DFT results

When NbSrSbO₆ (space group P3̄1c) is calculated with r²SCAN, the elastic constant (C11) is 227 GPa, the elastic constant (C12) is 118 GPa, the elastic constant (C13) is 53.7 GPa, the elastic constant (C33) is 98.2 GPa, the elastic constant (C44) is 38.5 GPa and the elastic constant (C15) is 16.0 GPa.

We ran r²SCAN on RuBa₂O₂Se₂ (space group C2/m) and found that its elastic constant (C46) is 4.0 GPa.

We ran r2SCAN+rVV10 on C₂₄H₂₄MnN₆O₈S₂ (space group P1̄) and found that its elastic constant (C11) is 30.7 GPa, its elastic constant (C12) is 18.4 GPa, its elastic constant (C13) is 28.6 GPa, its elastic constant (C22) is 31.1 GPa, its elastic constant (C23) is 15.7 GPa and its elastic constant (C33) is 112 GPa.

When CoAgF₃ (space group P1̄) is calculated with r2SCAN+U, the elastic constant (C24) is 0.8 GPa, the elastic constant (C25) is -4.1 GPa, the elastic constant (C26) is 0.3 GPa, the elastic constant (C34) is 0.1 GPa, the elastic constant (C35) is -2.1 GPa and the elastic constant (C36) is -1.1 GPa.

When CoZn₂O₄ (space group P4₁22) is calculated with r2SCAN+U, the elastic constant (C11) is 298 GPa, the elastic constant (C12) is 115 GPa, the elastic constant (C13) is 151 GPa, the elastic constant (C33) is 239 GPa, the elastic constant (C44) is 83.8 GPa and the elastic constant (C66) is 52.7 GPa.

We ran r²SCAN on Zn4MnSe5 (space group Cm) and found that its elastic constant (C46) is 7.5 GPa.

When PtMgPr (space group P6̄2m) is calculated with r²SCAN, the elastic constant (C11) is 106 GPa, the elastic constant (C12) is 62.2 GPa, the elastic constant (C13) is 70.4 GPa, the elastic constant (C33) is 112 GPa and the elastic constant (C44) is 33.0 GPa.

We ran r2SCAN+U on double perovskite CrMnLa₂O₆ (remark: elastically unstable) and found that its elastic constant (C44) is 89.9 GPa, its elastic constant (C55) is 92.9 GPa, its elastic constant (C66) is -69.8 GPa, its elastic constant (C15) is -13.4 GPa, its elastic constant (C25) is 3.6 GPa and its elastic constant (C35) is 0.6 GPa.

When GeCl₂ (germanium(II) chloride) (space group C2/c) is calculated with r2SCAN+rVV10 (remark: elastically unstable), the elastic constant (C44) is -6.3 GPa, the elastic constant (C55) is 13.5 GPa, the elastic constant (C66) is 7.3 GPa, the elastic constant (C15) is -6.2 GPa, the elastic constant (C25) is -0.6 GPa and the elastic constant (C35) is -11.1 GPa.

When Zn₂AgPt (space group Fm3̄m) is calculated with r²SCAN, the elastic constant (C11) is 161 GPa, the elastic constant (C12) is 145 GPa and the elastic constant (C44) is 75.6 GPa.

We ran r²SCAN on GaMn₃Hf₂ (space group R3̄m) and found that its elastic constant (C11) is 215 GPa, its elastic constant (C12) is 31.6 GPa, its elastic constant (C13) is 44.0 GPa, its elastic constant (C33) is 237 GPa, its elastic constant (C44) is 78.4 GPa and its elastic constant (C14) is 5.7 GPa.

When Pd₉RhMn₂ (space group P4/mmm) is calculated with r²SCAN, the elastic constant (C11) is 229 GPa, the elastic constant (C12) is 145 GPa, the elastic constant (C13) is 148 GPa, the elastic constant (C33) is 230 GPa, the elastic constant (C44) is 90.9 GPa and the elastic constant (C66) is 94.5 GPa.

When C₁₅H₂₃NO (space group C2) is calculated with r2SCAN+rVV10, the elastic constant (C11) is 20.5 GPa, the elastic constant (C12) is 5.2 GPa, the elastic constant (C13) is 4.2 GPa, the elastic constant (C22) is 18.2 GPa, the elastic constant (C23) is 7.4 GPa and the elastic constant (C33) is 19.5 GPa.

When TaBi₂LaO₇ (space group Imma) is calculated with r²SCAN, the elastic constant (C44) is 92.9 GPa, the elastic constant (C55) is 46.8 GPa and the elastic constant (C66) is 68.9 GPa.

We ran r²SCAN on Ti2Pd3 (space group Cmcm) and found that its elastic constant (C44) is 12.7 GPa, its elastic constant (C55) is 55.2 GPa and its elastic constant (C66) is 45.0 GPa.

We ran r²SCAN on GaMgBiS₄ (space group Imma) and found that its elastic constant (C44) is 35.8 GPa, its elastic constant (C55) is 32.6 GPa and its elastic constant (C66) is 26.1 GPa.

When LaSc2Cu6 (space group P6/mmm) is calculated with r²SCAN, the elastic constant (C11) is 146 GPa, the elastic constant (C12) is 101 GPa, the elastic constant (C13) is 64.2 GPa, the elastic constant (C33) is 82.0 GPa and the elastic constant (C44) is 20.2 GPa.

When OsTlBr₆ (space group C2/c) is calculated with r2SCAN+rVV10, the elastic constant (C46) is -1.1 GPa.

We ran r2SCAN+rVV10 on Y₂LaNa₃Se₆ (space group C2/m) and found that its elastic constant (C46) is 5.4 GPa.

When Sr₃TeS₂ (space group Immm) is calculated with r2SCAN+rVV10, the elastic constant (C11) is 87.4 GPa, the elastic constant (C12) is 15.1 GPa, the elastic constant (C13) is 38.8 GPa, the elastic constant (C22) is 105 GPa, the elastic constant (C23) is 14.4 GPa and the elastic constant (C33) is 86.9 GPa.

We ran r2SCAN+rVV10 on PtGeSeS2 (space group C2/m) and found that its elastic constant (C46) is 0.2 GPa.

We ran r²SCAN on Ru₂Ba₂Ge₂C (space group C2/m) and found that its elastic constant (C46) is 1.4 GPa.

When Cu₄HfSc₃ (space group R3̄m) is calculated with r²SCAN, the elastic constant (C11) is 173 GPa, the elastic constant (C12) is 76.7 GPa, the elastic constant (C13) is 69.1 GPa, the elastic constant (C33) is 180 GPa, the elastic constant (C44) is 42.5 GPa and the elastic constant (C14) is -8.6 GPa.

We ran r2SCAN+U on CoZnP₂O₇ (space group P2₁/c) and found that its elastic constant (C44) is 59.0 GPa, its elastic constant (C55) is 60.8 GPa, its elastic constant (C66) is 48.2 GPa, its elastic constant (C15) is -18.3 GPa, its elastic constant (C25) is -18.8 GPa and its elastic constant (C35) is 7.1 GPa.